Within DD-PBE0 on HSE06 geometries, Pb on Al's site in α-Al2O3 (R-3c) (charge 0, spin 1/2, about C3 symmetry, nucleus: O with 4 Al at 1.81 to 2.01 Å, 4.21 Å from the atom with the most spin, mean of 3 alike) (remark: the sign means little, as η is near 1) is found to have a ¹⁷O C_Q of -2.24 MHz.

Vanadium on the Y site in cubic Y2O3 (charge -1, spin 3/2, on the Y site with 6 O at a mean 2.28 Å, about S6 symmetry, nucleus: O with 3 Y at 2.22 to 2.28 Å and 1 V at 2.27 Å, 2.27 Å from the atom with the most spin, mean of 6 alike) was studied in r2SCAN on HSE06 geometries, where its ¹⁷O C_Q equals -1.87 MHz and its Voronoi atomic spin population ρ equals 0.036 electrons.

Within PBEsol on HSE06 geometries, a P_Si center in zircon (ZrSiO4) (charge -2, spin 1/2, about C1 symmetry, nucleus: O with 1 P at 1.83 Å and 2 Zr at 2.04 to 2.09 Å, 1.83 Å from the atom with the most spin) (remark: this charge is never the stable one; the sign means little, as η is near 1) is found to have a ¹⁷O C_Q of -2.82 MHz.

Within r2SCAN on HSE06 geometries, Ga on Zr's site next to Nb on Zr's site in monoclinic ZrO2 (P21/c) (charge +1, spin 1/2, about C1 symmetry, nucleus: O with 1 Ga at 2.15 Å and 2 Zr at 2.27 to 2.31 Å, with the most spin) (remark: a lower, rearranged state exists) is found to have a ¹⁷O C_Q of -12.8 MHz and a Voronoi atomic spin population ρ of 0.805 electrons.

The (S_O + Cu_i) complex in quartz (SiO2) (P3221, No. 154) (charge 0, spin 1/2, about C1 symmetry, nucleus: O with 2 Si at 1.61 to 1.63 Å, 3.4 Å from the atom with the most spin) was studied in r2SCAN on HSE06 geometries (remark: this charge is never the stable one), where its ¹⁷O C_Q equals -5.07 MHz and its Voronoi atomic spin population ρ equals 0.016 electrons.

A Co_Mg center in rock-salt MgO (charge +2, spin 1/2, about D3d symmetry, nucleus: O with 6 Mg at 2.09 to 2.12 Å, 3.62 Å from the atom with the most spin, mean of 6 alike) was studied in r2SCAN on HSE06 geometries, where its ¹⁷O C_Q equals -0.05 MHz and its Voronoi atomic spin population ρ equals 0.002 electrons.

A Mn_Hf center in zircon-type HfSiO4 (charge +2, spin 5/2, about Cs symmetry, nucleus: O with 1 Si at 1.72 Å and 1 Mn at 2.07 Å, 2.07 Å from the atom with the most spin) was studied in HSE06 (remark: the sign means little, as η is near 1), where its ¹⁷O C_Q equals 3.74 MHz and its quadrupolar asymmetry parameter η_Q equals 0.93.

Within r2SCAN on HSE06 geometries, the (Al_Hf + Y_Hf) complex in monoclinic HfO2 (charge -1, spin 1/2, about C1 symmetry, nucleus: O with 3 Hf at 2.04 to 2.13 Å, 4.9 Å from the atom with the most spin) (remark: this charge is never the stable one; the sign means little, as η is near 1) is found to have a ¹⁷O C_Q of -0.49 MHz.

The (Mg_Hf + W_Hf) complex in ordered Hf0.5Zr0.5O2 (Pc, No. 7) (polar orthorhombic phase, Hf and Zr in alternate (001) planes, charge -1, spin 1/2, about C1 symmetry, nucleus: O with 1 W at 1.92 Å and 2 Zr at 2.11 to 2.19 Å, 1.92 Å from the atom with the most spin) was studied in r2SCAN on HSE06 geometries (remark: the sign means little, as η is near 1), where its ¹⁷O C_Q equals 2.45 MHz.

A Bi_In center in bixbyite In2O3 (Ia-3, No. 206) (charge +1, spin 1/2, on the In site with 6 O at a mean 2.19 Å, about C2 symmetry, nucleus: O with 3 In at 2.17 to 2.26 Å and 1 Bi at 2.23 Å, 2.23 Å from the atom with the most spin, mean of 2 alike) was studied in PBEsol on HSE06 geometries (remark: the sign means little, as η is near 1), where its ¹⁷O C_Q equals -2.39 MHz.

Hf on Ge's site in alpha-quartz GeO2 (P3121) (charge +1, spin 1/2, about C1 symmetry, nucleus: O with 1 Ge at 1.85 Å and 1 Hf at 2.11 Å, with the most spin) was studied in r2SCAN on HSE06 geometries, where its ¹⁷O C_Q equals -10.0 MHz and its Voronoi atomic spin population ρ equals 0.689 electrons.

Within r2SCAN on HSE06 geometries, the (Be_Ga + Li_i) complex in beta-Ga2O3 (C2/m, No. 12) (charge +1, spin 1/2, on the Ga site with 4 O at a mean 1.84 Å, about Cs symmetry, nucleus: O with 1 Li at 1.97 Å and 2 Ga at 2.07 to 2.08 Å, with the most spin) is found to have a ¹⁷O C_Q of -13.1 MHz and a Voronoi atomic spin population ρ of 0.760 electrons.